Calculated properties

gaseous Co(CO)2(NO)(SMe2), name: dicarbonyl(dimethyl sulfide)(nitrosyl)cobalt / r2SCAN-D4//ωB97X-D3(BJ) (remark: not checked against measurements) / adiabatic ionisation potential (AIP): 7.46 eV / EA_v: 0.41 eV / adiabatic EA with the anion optimized to a complex of weakly interacting fragments: 0.97 eV
amorphous InGaO_x (In/Ga = 3/1), O atom (neighbours Ga at 1.82 Å (which has 4 O), Ga at 1.84 Å (5 O), In at 2.14 Å (6 O)), defect-free, quenched sample 7, 1 eV broadening, energy scale calibrated to ZnO's measured peak / r2SCAN with half a core hole (remark: such values missed their lab check; a learned potential made the glass) / O K-edge XANES onset energy at σ = 0.25 Mb: 532.48 eV / center of mass of the O K-edge XAS spectrum between 528 and 548 eV: 539.20 eV / position of the 1st of 2 absorption peaks at the O K edge: 535.6 eV / E$_{peak}$ (O K-edge XAS, 2nd of 2 peaks): 540.9 eV
polar orthorhombic (Pca21) Hf$_{0.5}$Zr$_{0.5}$O$_2$ with C on 3.12% of the anion sites and compensating vacancies on 3.12% of the O sites, stress-free, one quasi-random Hf16Zr16C2O60 cell, single domain, axis 1 the long one and 3 along the polarization as counted from fluorite / DFT-LDA (remark: not checked against measurements) / C$_{11}$: 388 GPa / C$_{22}$: 414 GPa / C$_{33}$: 411 GPa / C$_{23}$: 147 GPa / C$_{13}$: 134 GPa / C$_{12}$: 161 GPa
ordered Hf$_{0.5}$Zr$_{0.5}$O$_2$ (Pc, monoclinic), ($\mathrm{Sr_{Hf}}$–$\mathrm{Sr_{Hf}}$) defect complex, polar orthorhombic phase, Hf and Zr in alternate (001) planes, charge -1, spin 1/2, about C1 symmetry / PBEsol on HSE06 geometries (remark: this charge is never the stable one) / total spin population on the Hf atoms: -0.01 electrons / total spin population on the O atoms: 0.99 electrons / total spin population on the Sr atoms: 0.03 electrons / total spin population on the Zr atoms: 0.00 electrons
amorphous HfO$_2$ with 6.7 OH groups/nm², N atom (bonded to 2 C and Si, and to Hf of the surface) of intact adsorbed SiH2(NMe2)2, coverage 0.84 per nm² / r2SCAN+rVV10 (remark: one small patch, and a learned potential made the glass) / d_N-C: 1.48 angstrom / d_N-Si: 1.80 angstrom / N(adsorbate)-Hf(surface) bond distance: 2.64 angstrom / vertical position with respect to the top non-H surface atom prior to adsorption: -1.0 angstrom
the reaction SiI2N(C(CH3)(NCH(CH3)2))(CH(CH3)2)* → SiIN(C(CH3)(NCH(CH3)2))(CH(CH3)2)* + I* on Co/Si-terminated CoSi2(110) / optB88-vdW//rev-vdW-DF2 (remark: the same calculation in rev-vdW-DF2 missed its lab check; the saddle has no imaginary mode on a rigid slab) / activation barrier relative to the adsorbed reactant: 0.25 eV
HCN* dissociation to CH* and N* on Mo/Si-terminated t-MoSi$_2$(110) / rev-vdW-DF2 / d(C–N) at the transition state for the bond being cleaved: 2.06 angstrom / imaginary frequency of the transition state (magnitude, rigid slab): 413 cm^-1 / Q$_{ads}$^TS (Bader, net): -2.37 e / ZPE correction to the forward barrier: -0.10 eV
diamond cubic Si (Fd-3m), Sb on Si's site next to Te on Si's site, charge 0, spin 1/2, about C3v symmetry, nucleus: Si with 4 Si at 2.34 to 2.36 Å, 5.75 Å from the atom with the most spin, mean of 3 alike / r2SCAN on HSE06 geometries (remark: the cell is far too small for this state) / Voronoi spin population of the atom: 0.005 electrons